Computed values

rev-vdW-DF2 predicts that the band of the O-H stretch of OH bonded to Hf (one mode per cell) at the reacting site before the step O-H* + Si(nPr)Cl3 → O-Si(nPr)Cl2* + HCl on hydroxylated monoclinic HfO2(-111) with terminal and bridging OH densities of 2.3 and 2.3 nm⁻² respectively (in-plane cell area of 1.3 nm²) has a mean length of the bonds involved in the stretch of 0.972 Å.

PBEsol predicts that the band of the antisymmetric Hf-Cl stretch of Cl bonded to Hf (mixed with the Hf-N stretch of NH2 bonded to Hf and Si; one mode per cell) at the reacting site after the step N-H* + HfCl4 → N-HfCl3* + HCl on amorphous Si3N4 with 4.3 NH2 and 4.3 NH per nm² (1.2 nm² cell) (remark: one small patch, and a learned potential made the glass; the product may have lower forms) has a mean length of the bonds involved in the stretch of 2.336 Å.